Computed values

crystal	symmetry	case	theory	surface energy σ [J/m2]
MnIn<sub>3</sub>	P4<sub>2</sub>/mnm	(102) slab	r²SCAN	0.71
BaCa<sub>2</sub>P<sub>2</sub>	P-3m1	(10-11) slab	r2SCAN+rVV10	0.61
SrZn<sub>2</sub>P<sub>2</sub>	P-3m1	(0001) slab	r²SCAN	0.58
half-Heusler YPdSb	-	(100) slab	r²SCAN	1.11
Zr<sub>8</sub>Bi	Cmcm	(021) slab	r²SCAN	1.55
GdGaSn<sub>2</sub>	Cmcm	(001) slab	r²SCAN	0.76
C<sub>6</sub>O<sub>2</sub>F<sub>4</sub>	P2<sub>1</sub>/c	(10-1) slab	r2SCAN+rVV10	0.14
TaFeB<sub>3</sub>	Cmcm	(131) slab	r²SCAN	2.20